- monoclinic Pt3Ag4 (C2/m): r2SCAN formation energy -0.04 eV per atom
- tetragonal TiNb7 (I4/mmm): r2SCAN permittivity at 633 nm (ε1) -3.3, permittivity at 633 nm (ε2) 15
- monoclinic RbNaAgCl3 (P21/m): r2SCAN+rVV10 shifted to the HSE06 gap refractive index at 589 nm (at 37° from c) 1.70, refractive index at 589 nm (along b) 1.71, refractive index at 589 nm (at 18° from a) 1.72
- rhombohedral Ac4Ir2Se (R-3m): r2SCAN+rVV10 reflectance (450 nm) 38 %, reflectance (550 nm) 30 %, reflectance (633 nm) 48 %, reflectance (650 nm) 50 %
- Ir3Ga (Imm2): r2SCAN interband ε2 (0.5 eV) 47, interband ε2 (0.75 eV) 50, interband ε2 (1 eV) 40, interband ε2 (1.25 eV) 37, interband ε2 (1.5 eV) 44, interband ε2 (2 eV) 32
- orthorhombic LaYAuSi3 (Fmmm): r2SCAN resistivity times mean free path along worst axis 36.7 ×10⁻¹⁶ Ω m²
- orthorhombic Ba2PaO3N (Immm): r2SCAN hole mass (along a) 0.36 m_e, hole mass (along b) 3.9 m_e
- orthorhombic CuGeO3 (Pbam): r2SCAN+U nearest neighbours (Ge–O) 1.74 Å, nearest neighbours (Cu–O) 1.94 Å